Compound	Space group	Theory	Result
orthorhombic BaCaP	Pnma, orthorhombic	LDA	E_form -0.89 eV/atom
rhombohedral CsSmSe2	R-3m, rhombohedral	r²SCAN+rVV10	density 5.49 g/cc; formation energy with respect to competing phases -95 meV/atom
rhombohedral Na2Li2SrP2	R-3m, rhombohedral	G0W0 with spin-orbit coupling	calculated electronic band gap 2.26 eV
tetragonal TiNb2Au2	I4mm, tetragonal	GGA-PBEsol	phonon-limited electrical resistivity at 300 K in the lowest-resistivity direction 26.28 micro-ohm cm; electrical resistivity anisotropy ratio (max/min) 2.44; phonon-limited electrical resistivity at 77 K from the Ziman formula 5.06 micro-ohm cm; phonon-limited temperature coefficient of resistivity α (300 K) 0.36 % per K; Drude transport lifetime τ_tr at T = 300 K 11.7 fs; PBEsol plasma energy 3.58 eV